crystal, symmetry, case, functional, remark, net magnetization [μ_B/atom]
Sr2Cu2CoO2S2, I4/mmm, "(100)-oriented surface, slab thickness = 7.6 Å", PBEsol, -, 0.3
Os2AlInO8, P-1, -, SCAN+rVV10, -, 0.2
Mn2FePdCo2, P4mm, -, r²SCAN, -, 2.3
FrCsMn2Br6, P-6m2, -, Hartree-Fock, not the ground state, 1.0
PtNi2Cu5, I4/mmm, "(100)-oriented surface, slab thickness = 3.6 Å", PBEsol, -, 0.1
VRuCoGa, F-43m, "(110) surface, 4.1 Å film", r²SCAN, doubtful, 0.0
Ti4RhCo, P4/mmm, "(110)-oriented surface, slab thickness = 8.5 Å", r2SCAN+rVV10, -, 0.2
Co2PtNi2, C2/m, "(001)-oriented surface, slab thickness = 4.0 Å", HSEsol, "doubtful: the run may have ended in a false, metastable or unconverged electronic or spin state", 1.2
Sc2Co3Al, P6_3/mmc, "(10-10)-oriented surface, slab thickness = 4.3 Å", HSE06, -, 0.6
Ba3FeSb2O6, P-3m1, "(10-10)-oriented surface, slab thickness = 15.0 Å", r²SCAN, not the ground state, 0.3
Fe4PdNi7, Cmmm, -, PBEsol, -, 1.2
Pt2PdNi3, P3m1, "(11-20)-oriented surface, slab thickness = 6.7 Å", PBEsol, -, 0.5
Mg4VO5, I4/m, "(001)-oriented surface, slab thickness = 4.2 Å", r²SCAN, not the ground state, 0.3
Mn3Cu4Ge2, -, "(10-10)-oriented slab, ~12 Å thick, indexed on the ordered crystal's axes, outermost Cu replaced by Ni", r²SCAN, -, 1.3
Y6CoBr10, P-1, -, r²SCAN, -, 0.1
FeBi2HfO6, P2_1/c, "(010)-oriented surface, slab thickness = 6.0 Å", r2SCAN+rVV10, -, 0.4
Sc2CoGa, Fm-3m, "(110)-oriented surface, slab thickness = 4.5 Å", HSE06, not the ground state, 0.0
LaMn2B2, Fmmm, -, LDA, -, 0.5
Co2Pt2NiRh2, Pm, -, BEEF-vdW, -, 0.8
Cr4GeC2As, P-6m2, "(11-20)-oriented surface, slab thickness = 7.3 Å", r²SCAN, -, 0.9
Sc2CrF8, C2/m, "(110)-oriented surface, slab thickness = 5.1 Å", HSE06, -, 0.4
ScCo4Sb2, P4_2/mnm, -, r²SCAN, -, 0.9
Ni2Pd4AgBi, P4/mmm, -, r²SCAN, -, 0.2
BaSrCrO4, P21/m, "(110) surface, 8.0 Å film", HSEsol, -, 0.3